Computed values

According to ωB97X-D3(BJ), gaseous WO2(NEtMe)2⁺ (doublet, cation of: bis(ethylmethylamido)dioxotungsten) has a lowest Hirshfeld spin population on one ethylmethylamido ligand of 0.18 and a highest Hirshfeld spin population on one ethylmethylamido ligand of 0.87.